First-principles data

r2SCAN with HSE06 band edges gives a Li-for-Ca substitution in double perovskite calcium magnesium tungstate a transition level ε(0/1-) measured from the VBM of 1.28 eV and a transition level ε(0/1-) measured down from the CBM of 3.57 eV.

DFT-HSE06 gives a Cu-for-Zn substitution in 15R-zinc sulfide (site 3a at 0 0 0) a transition level ε(0/1-) measured from the VBM of 1.08 eV and a transition level ε(0/1-) measured down from the CBM of 2.34 eV. When ZnS (phase not stated) is measured, the defect level above the valence band is 1250 meV (for Cu, acceptor). When ZnS (zinc blende, F-43m) is measured, the defect level above the valence band is 1.2 eV (for Cu, acceptor).

DFT-HSE06 gives a N-for-O substitution in Ba2P2TeO9 (space group P-1) (site 2i at 0.47 0.7 0.81) a transition level ε(1+/0) measured from the VBM of 0.95 eV, a transition level ε(1+/0) measured down from the CBM of 4.21 eV, a transition level ε(0/1-) measured from the VBM of 1.51 eV and a transition level ε(0/1-) measured down from the CBM of 3.65 eV.

r2SCAN with HSE06 band edges predicts that a Li-for-Zn substitution in Be3ZnTe4 (space group P-43m) has a transition level ε(0/1-) measured from the VBM of 0.12 eV and a transition level ε(0/1-) measured down from the CBM of 2.59 eV.

DD-RSH-CAM gives a Te vacancy in AlInCu2Te4 (space group I-42m) (remark: further charges may be stable) a transition level ε(2+/0) measured from the VBM of 0.11 eV, a transition level ε(2+/0) measured down from the CBM of 1.36 eV, a transition level ε(0/2-) measured from the VBM of 1.28 eV and a transition level ε(0/2-) measured down from the CBM of 0.20 eV.

DFT-HSE06 predicts that an O self-interstitial in kotoite (magnesium orthoborate) has a transition level ε(1+/0) measured from the VBM of 0.90 eV, a transition level ε(1+/0) measured down from the CBM of 6.36 eV, a transition level ε(0/2-) measured from the VBM of 3.41 eV and a transition level ε(0/2-) measured down from the CBM of 3.85 eV.

r2SCAN+rVV10 with HSE06 band edges gives a Se-on-Zn antisite in ZnMgSe2 (space group R3m) a transition level ε(1-/2-) measured from the VBM of 2.17 eV and a transition level ε(1-/2-) measured down from the CBM of 0.60 eV.

DFT-HSE06 gives a Cl-for-S substitution in YRbS2 (space group R-3m) a transition level ε(1+/0) measured from the VBM of 3.20 eV and a transition level ε(1+/0) measured down from the CBM of 0.07 eV.